Simulation summary

Ca2MnV2O8 (C2/m) by DFT-PBEsol → formation energy -2.58 eV per atom
Bi3SbS2Se2Te2 (Pm) by r2SCAN+D3(BJ) → formation energy -0.34 eV per atom
Be2GeSiAsP3 (P1) by vdW-DF-cx (remark: doubtful: it includes the strain energy of another functional's geometry) → formation energy -0.30 eV per atom
IrIn3 (Pnma) by DFT-r2SCAN → formation energy -0.27 eV per atom
SrCa2Ir (Cmcm) by PET-MAD-S 1.6 (machine-learned potential) → formation energy -0.27 eV per atom
Cu2Au7 (P-31m) by DFT (LDA) (remark: doubtful: it includes the strain energy of another functional's geometry) → formation energy 0.03 eV per atom
In6BiSb2Se3 (C2/m) by DFT-PBEsol → formation energy -0.23 eV per atom
SrGaAlSe4 (P4/nbm) by r2SCAN+rVV10 → formation energy -1.35 eV per atom
Pt2Cu (R-3m) by DFT-HSE06 (remark: doubtful: it includes the strain energy of another functional's geometry) → formation energy -0.13 eV per atom
K2PbSn2Se4 (C2/m) by mBEEF → formation energy -0.75 eV per atom
In2Ga5P3Sb4 (R3m) by PBEsol+D3(BJ) (remark: doubtful: it includes the strain energy of another functional's geometry) → formation energy -0.09 eV per atom
Tl4InI5 (Immm) by mBEEF (remark: doubtful: it includes the strain energy of another functional's geometry) → formation energy -0.77 eV per atom
MnGa (R-3m) by DFT-PBEsol → formation energy -0.12 eV per atom
Fr2NaInF6 (Fm-3m) by DFT-HSE06 → formation energy -2.80 eV per atom
Pb4STeSe2 (P21/m) by DFT-PBEsol → formation energy -0.48 eV per atom
CdPtSi (Pnma) by PET-OMAD-S (machine-learned potential) → formation energy -0.43 eV per atom